Simulation summary

At the r²SCAN level, SrMg11Au (space group C2/m) shows a bulk modulus of 41 GPa.

At the HSE06 level, orthorhombic RbAuSe (space group #51) shows a calculated band gap of 1.9 eV.

At the r²SCAN level, triclinic Fe₃Al₂Ge₃ (space group #2) (remark: metallic, and in good metals electrons carry most of the heat) shows a bulk over shear modulus of 1.22, a longitudinal sound speed of 5.70 km/s, a transverse sound speed of 3.57 km/s, a mean sound speed of 3.93 km/s, a Debye temperature of 492 K and a minimum lattice thermal conductivity of 1.3 W/(m K).

According to HSE06, KRu4O8 (space group I4/m) has a calculated band gap of 0.0 eV.

According to r²SCAN, orthorhombic MnNi₆Zn₂ (space group #69) has a states at the Fermi level of 0.80 per eV per atom.

At the r²SCAN level, tetragonal TiRhPdGe (space group #119) shows a formation energy of -0.7 eV per atom.

At the r²SCAN level, tetragonal Ba₂AgAu₄Sn₃ (space group #115) shows an interband ε2 (0.5 eV) of 67, an interband ε2 (0.75 eV) of 31, an interband ε2 (1 eV) of 20, an interband ε2 (1.25 eV) of 17, an interband ε2 (1.5 eV) of 19 and an interband ε2 (2 eV) of 21.

According to r²SCAN, Ni3RhIr (space group P-1) has a nearest neighbours (Ni–Ir) of 2.53 Å, a nearest neighbours (Ni–Rh) of 2.53 Å and a nearest neighbours (Ni–Ni) of 2.54 Å.

According to r²SCAN shifted to the HSE06 gap + SOC, KTl2YCl6 (space group P21/c) has an onset of direct absorption at 1 per μm of 4.91 eV, a calculated onset above band gap of 0.01 eV, an onset of direct absorption at 10 per μm of 5.08 eV, a direct absorption at 589 nm of 0.00 per μm and an efficiency of an ideal solar cell 0.5 μm thick by direct absorption of 0.0 %.

At the r²SCAN level, orthorhombic Ba₃Ag (space group #63) shows a density of 4.29 g/cm³.

At the r²SCAN level, VRu2Ir (space group Ama2) shows a magnetic moment of 0.1 μB per atom.

According to r²SCAN shifted to the HSE06 gap, orthorhombic Ga₅As₂PS₃ (space group #25) has a refractive index at 589 nm (along a) of 3.05, a refractive index at 589 nm (along b) of 2.98 and a refractive index at 589 nm (along c) of 3.00.

At the r²SCAN+rVV10 shifted to the HSE06 gap level, monoclinic AgInHfTe₃ (space group #11) shows a calculated onset above band gap of 0.20 eV, an onset of direct absorption at 10 per μm of 1.64 eV, a direct absorption at 589 nm of 26 per μm and an efficiency of an ideal solar cell 0.5 μm thick by direct absorption of 10.9 %.

According to r²SCAN, chopinite Mg₃(PO₄)₂ (space group #14) has an electron effective mass of 0.48 electron masses.

According to r²SCAN+rVV10, monoclinic Ba₃Sn₂Bi₂ (space group #12) has a states at the Fermi level per eV per atom of its element (Ba 5d) of 0.24, a states at the Fermi level per eV per atom of its element (Sn 5s) of 0.053, a states at the Fermi level per eV per atom of its element (Sn 5p) of 0.33, a states at the Fermi level per eV per atom of its element (Bi 6s) of 0.019 and a states at the Fermi level per eV per atom of its element (Bi 6p) of 0.16.

According to r²SCAN+rVV10, orthorhombic NaNpBr₄ (space group #74) has a distance to the next valence band of its spin of 0.04 eV.

According to r²SCAN, rhombohedral BaPt₂Zn (space group #166) has a colour CIELAB (L*) of 73, a colour CIELAB (a*) of -2, a colour CIELAB (b*) of 4 and a colour CIELAB (C*) of 5.

At the r²SCAN level, cubic PdCu₂Ag (space group #225) shows a volume of 14 Å³ per atom.

According to r²SCAN, MnPd4Zn (space group C2/m) has an electrons per atom (filled shells, Mn 3d) of 5.4, a band centre from the Fermi level (filled shells, Mn 3d) of -3.17 eV, an electrons per atom (filled shells, Pd 4d) of 9.5, a band centre from the Fermi level (filled shells, Pd 4d) of -2.71 eV, an electrons per atom (filled shells, Zn 3d) of 10 and a band centre from the Fermi level (filled shells, Zn 3d) of -7.17 eV.

According to r²SCAN, Fe5Ir3 (space group Cmmm) has an elastic constant (C44) of 78.3 GPa, an elastic constant (C55) of 142 GPa and an elastic constant (C66) of 148 GPa.

At the r²SCAN+rVV10 level, orthorhombic Ba₂GaAsP (space group #59) shows a formation energy of -1.1 eV per atom.

At the r²SCAN+rVV10 level, orthorhombic AgPb₂US₅ (space group #36) shows a sizes of spin moments (with spin-orbit coupling, U) of 1.09 μB.

According to r²SCAN, YFeAl3 (space group Pnma) has a mean Bader basin volume (Y) of 17.1 Å³, a mean Bader basin volume (Fe) of 28.3 Å³ and a mean Bader basin volume (Al) of 14.7 Å³.

At the r²SCAN shifted to the HSE06 gap level, monoclinic Li₃NdHo₂Se₆ (space group #12) (remark: 4f levels left out) shows a calculated onset above band gap of 1.10 eV, an onset of direct absorption at 10 per μm of 3.46 eV, a direct absorption at 589 nm of 0.00 per μm and an efficiency of an ideal solar cell 0.5 μm thick by direct absorption of 1.4 %.